Simulation summary

| Compound | System | Method | Remark | Result |
|---|---|---|---|---|
| amorphous Si₃₆F₈O₆₈ representing fluorosilicate glass (SiOF) with 7 at.% F | reaction Si-O + NH3 → Si-NH2 + H-O of one molecule with one Si-O bond, at one Si–O bond (1.61 Å) chosen for its low-lying transition state, where the attacked Si has 1 F and 3 O neighbors and the leaving O has 2 Si neighbors and a bond angle of 135° | r2SCAN on r2SCAN+rVV10 geometries | barely checked against measurements; the glass is a bond-switching model; other bonds change too; probably about 0.2 eV too low, to judge by coupled cluster on molecules; includes the molecule's move from another atom, where it may react more easily | reaction barrier measured from the molecule's most stable state beside the bond 1.12 eV |
| Si₀.₅Ge₀.₅(100)-2×1 capped with one H per dimer atom | etch step (*Ge)2(*GeH)SiF + HF(g) + H2O(g) → (*Ge)2SiF2 + *GeH2 + H2O(g) (HF breaking the Si-Ge dimer bond, with H2O as the proton's relay), one Si at the site coordinated before the step to F at 1.61 Å and Ge at 2.38, 2.39 and 2.45 Å, 1.22 nm² simulation cell | r2SCAN+rVV10 | this method missed its lab check on barriers; a higher saddle may lie on the way; a lower path may exist; one random arrangement of the alloy; the saddle covers only a later part of the step | reaction barrier with respect to the adsorbed reactant 0.83 eV; ETS relative to the separated reactants -0.06 eV |
| (2×1) Si(100) with H on every dimer atom, one each | etch step (*Si)2(*SiH)Si(OH) + H2O(g) + H2O(g) → (*Si)2Si(OH)2 + *SiH2 + H2O(g) (H2O breaking the Si-Si dimer bond, with a second H2O as the proton's relay), 1.18 nm² supercell | ωB97M-V//r2SCAN+rVV10 | r2SCAN+rVV10 missed its lab check on barriers | reaction barrier with respect to the adsorbed reactant 1.35 eV; ETS relative to the separated reactants 0.52 eV; backward barrier from the adsorbed product state 1.93 eV |
| amorphous Si₃N₄ surface with 4.3 F/nm² and 4.3 NH/nm² | etch step (*N)SiF3 + HF(g) → *NH + SiF4(g) (HF breaking the last Si-N back bond; once the site has reacted with 2 HF), at the Si atom initially coordinated to three F at 1.57, 1.58 and 1.58 Å and one N at 1.67 Å, breaking the 1.67 Å bond, 1.16 nm² supercell | RPBE//r2SCAN+rVV10 | r2SCAN+rVV10 missed its lab check on barriers; its edge-sharing tetrahedra may be unusually reactive; one patch of a glass that a learned potential made; one site of one small amorphous model; the surface is metastable, as it has a lower form | reaction barrier measured from the adsorbed initial state 1.09 eV; ETS (relative to separated reactants) 1.00 eV; backward barrier from the surface-bound products 1.65 eV |
| amorphous-phase MgSiO₃ | reaction Si-O + HF → Si-F + H-O of one molecule with one Si-O bond, typical-bond average, N = 3 | r2SCAN+rVV10 | barely checked against measurements; a learned potential made the glass; probably about 0.2 eV too low, to judge by coupled cluster on molecules; the search is unsure in glasses with a metal; many such bonds gave no path; at some sites the attacked bond doesn't fully break; at some sites a higher saddle may lie on the way; at some sites it includes the molecule's move from another atom, where it may react more easily | reaction barrier measured from the molecule's most stable state beside the bond 1.40 eV |
| normal-density amorphous SiO₂ generated by bond switching | reaction Si-O + NH3 → Si-NH2 + H-O of one molecule with one Si-O bond, one site chosen for a low-lying TS, d(Si–O) = 1.63 Å, ∠Si–O–Si = 133°, 4 O on the attacked Si, 2 Si on the leaving O | PBE0-D3(BJ) on r2SCAN+rVV10 geometries | barely checked against measurements; the glass is a bond-switching model; other bonds change too; probably about 0.2 eV too low, to judge by coupled cluster on molecules; includes the molecule's move from another atom, where it may react more easily | reaction barrier measured from the molecule's most stable state beside the bond 1.12 eV |
| bare tetragonal SrTiO3(001), SrO-ended | etch step COF2(g) → COF (on 1 O and 2 Sr) + F (on 3 Sr and 1 Ti) (COF2 breaking its C-F bond), 1.21 nm² cell | r2SCAN+rVV10 | not checked against measurements; no saddle was found | reaction barrier with respect to the path's starting point 0.00 eV |
| amorphous HfO₂ with 6.7 OH per 100 Å² of surface | reaction C4H9S* + H* → BuSH at a full inhibitor layer of butanethiol (bound by BuSH + OH* → C4H9S* + H2O; 3.3 per nm²), surface cell area 1.19 nm² | rev-vdW-DF2//r2SCAN+rVV10 | r2SCAN+rVV10 missed its lab check on layers' densities and losses; one patch of a glass that a learned potential made | activation energy barrier 0.87 eV; ΔE_rxn to the adsorbed products 0.87 eV; reaction energy including product desorption 2.21 eV; reaction energy for desorption of the gaseous product 1.35 eV |
| amorphous Ta2O5 with 4.7 OH per nm² | reaction O-H* + RuO4 → O-RuO3(OH)*, 1.27 nm² cell | rev-vdW-DF2//r2SCAN+rVV10 | r2SCAN+rVV10 missed its lab check on barriers; a lower path may exist; one patch of a glass that a learned potential made; the slab has a lower form | energy barrier with respect to the adsorbed state 1.39 eV; apparent activation energy relative to the separated reactants 0.86 eV |
| clean Si(001)-(2×1) with one subsurface Ga atom just below the reaction site | reaction BH3(g) → BH2* + H* (dissociative adsorption) at the two atoms of one dimer (bare Si and bare Si), 2.36 nm² supercell | RPBE//r2SCAN+rVV10 | r2SCAN+rVV10 missed its lab check on barriers | activation energy with respect to the adsorbed reactant 0.10 eV; TS energy vs. separated reactants -1.55 eV; reverse barrier height Eb,rev 0.03 eV |
| Mo (110), bare | reaction OctSH → C8H17S* + H* (by C-H scission; OctSH = 1-octanethiol), surface cell area 1.54 nm² | optB88-vdW//r2SCAN+rVV10 | r2SCAN+rVV10 missed its lab check on barriers | energy barrier with respect to the adsorbed state 0.87 eV; apparent activation energy relative to the separated reactants -1.45 eV |
| OH-terminated a-WO₃ (4.1 OH/nm²) as a model for tungsten native oxide | reaction HfCp(NMe2)3 → Hf(C5H5)(NMe2)2* + NMe2* (HfCp(NMe2)3 = (cyclopentadienyl)tris(dimethylamido)hafnium), surface cell area 1.46 nm² | r2SCAN+rVV10 | this method missed its lab check on barriers; one patch of a glass that a learned potential made | energy barrier with respect to the adsorbed state 0.29 eV; apparent activation energy relative to the separated reactants -1.50 eV |
| bare Cu(111) | reaction [C4H9O3P]H* + MoCl5 → [C4H9O3P]MoCl4* + HCl at a full inhibitor layer of butylphosphonic acid (bound by BuPO3H2 → PC4H10O3* + ½ H2; 5.4 per nm²), 1.48 nm² cell | optB88-vdW//r2SCAN+rVV10 | not checked against measurements; from a constrained structure, not a true saddle; the adsorbed precursor is ionized, so this holds only at about one per cell | energy barrier with respect to the adsorbed state 3.80 eV |
| bare W(110) facet | reaction MoCl4* → MoCl3* + Cl* (further dissociation; following MoCl5 → MoCl4* + Cl*; the grafted Mo is bonded to four W of the surface), 1.13 nm² supercell | RPBE//r2SCAN+rVV10 | not checked against measurements | reaction barrier 0.00 eV |
| adsorbate-free rutile-type TiO₂(110) | ligand transfer O* + Hacac → O-H* + acac*, which hands acac to a top Ti atom (originally bonded to 5 O), 1.15 nm² supercell | HSE06-D3(BJ)//r2SCAN+rVV10 | not checked against measurements; sensitive to the slab's thickness | reaction barrier with respect to the adsorbed reactant 0.36 eV; ETS relative to the separated reactants -1.33 eV; transition-state energy relative to the final state, ETS − EFS 0.98 eV; Ea,overall (largest rise from any state to a later one) 0.36 eV |
| (100) surface of β-ZrF₄ | ligand transfer F* + AlCl(CH3)2 → Cl* + AlF(CH3)2, which hands Cl to a top Zr atom (originally bonded to 6 F; already with 1 Cl in place of as many F), 1.54 nm² supercell | RPBE//r2SCAN+rVV10 | r2SCAN+rVV10 missed its lab check on barriers; a higher saddle may lie on the way; a lower path may exist | reaction barrier with respect to the adsorbed reactant 0.71 eV; ETS relative to the separated reactants 0.37 eV; backward barrier from the adsorbed product state 0.49 eV; overall activation barrier including product desorption (maximum energy increase from any state to a subsequent one) 1.11 eV |
| otherwise bare Si₀.₂₅Ge₀.₇₅(001)-2×1 surface, biaxially strained by −3.0% to match the in-plane lattice of Si | reaction H* + H* → H2(g) (recombinative desorption) at the two atoms of one dimer (Si-H and Si-H), 2.36 nm² supercell | rev-vdW-DF2//r2SCAN+rVV10 | r2SCAN+rVV10 missed its lab check on barriers; one random arrangement of the alloy | reaction barrier 2.26 eV; backward barrier from the adsorbed products 0.68 eV |
| amorphous SiO2 with one OH group to six Si (modelled as Si36O75H6) | reaction Si-O + HCl → Si-Cl + H-O of one molecule with one Si-O bond, at one 1.64 Å bond picked as typical, with the attacked Si bonded to 4 O, and the leaving O to 2 Si at an angle of 132° to the bond | r2SCAN on r2SCAN+rVV10 geometries | barely checked against measurements; the glass is a bond-switching model; probably about 0.2 eV too low, to judge by coupled cluster on molecules; the highest of 2 saddles | reaction barrier measured from the molecule's most stable state beside the bond 1.96 eV |
| clean Ge(001)-(2×1) apart from the reaction site | reaction CH3* + H* → CH4(g) (recombinative desorption) at the two atoms of one dimer (Ge-CH3 and Ge-H), 2.56 nm² supercell | rev-vdW-DF2//r2SCAN+rVV10 | r2SCAN+rVV10 missed its lab check on barriers | reaction barrier 2.22 eV; backward barrier from the adsorbed products 1.70 eV |
| Pt(111), with a quarter layer of O in fcc hollows (2×2) | etch step HF(g) → F (on 1 Pt) + H (on 1 O) (HF splitting its H-F bond, starting over Pt and O), 1.07 nm² supercell | r2SCAN+rVV10 | not checked against measurements; its electronic state is in doubt | reaction barrier with respect to the adsorbed reactant 0.35 eV; ETS relative to the separated reactants 0.03 eV; transition-state energy relative to the final state, ETS − EFS 0.19 eV; Ea,overall (largest rise from any state to a later one) 0.35 eV |
| Si₂₈B₆P₄O₇₅ model of BPSG with three B and two P for every 14 Si | reaction Si-O + H2 → Si-H + H-O of one molecule with one Si-O bond, bond with the minimum transition-state energy among those sampled | PBE0-D3(BJ) on r2SCAN+rVV10 geometries | barely checked against measurements; the glass is a bond-switching model; probably about 0.2 eV too low, to judge by coupled cluster on molecules; a higher saddle may lie on the way | reaction barrier measured from the molecule's most stable state beside the bond 1.49 eV |
| Si₃₂P₄O₇₄ model of phosphosilicate glass with one phosphorus atom per eight silicon atoms | reaction P-O + NH3 → P-NH2 + H-O of one molecule with one P-O bond, typical-bond average, N = 3 | PBE0-D3(BJ) on r2SCAN+rVV10 geometries | barely checked against measurements; the glass is a bond-switching model; probably about 0.2 eV too low, to judge by coupled cluster on molecules; at some sites a higher saddle may lie on the way; at some sites the H passes by way of another atom; at some sites it includes the molecule's move from another atom, where it may react more easily | reaction barrier measured from the molecule's most stable state beside the bond 1.96 eV |
| H-covered 4H-SiC(000-1) with bilayer steps, apart from the reacting sites | reaction C2H2(g) → C2H2* (addition to dangling bonds; one C atom bonds to each site) at two neighbouring atoms of a step's edge (bare Si and bare Si), 2.62 nm² supercell | ωB97M-V//r2SCAN+rVV10 | r2SCAN+rVV10 missed its lab check on barriers; a spin crossing wasn't calculated; a structure isn't fully relaxed; its electronic state is in doubt | activation energy from an intermediate 0.20 eV; TS energy vs. separated reactants -0.09 eV; reverse barrier height Eb,rev 4.32 eV; Ea,overall (largest energy increase from any state to a later one) 0.20 eV |
| amorphous HfF₄ model | ligand transfer F* + SiCl4 → Cl* + SiFCl3, which hands Cl to a top Hf atom (originally bonded to 6 F), 1.39 nm² supercell | ωB97M-V//r2SCAN+rVV10 | r2SCAN+rVV10 missed its lab check on barriers; one site of one small amorphous model | reaction barrier with respect to the adsorbed reactant 0.66 eV; ETS relative to the separated reactants 0.13 eV; backward barrier from the adsorbed product state 0.96 eV; overall activation barrier including product desorption (maximum energy increase from any state to a subsequent one) 0.66 eV |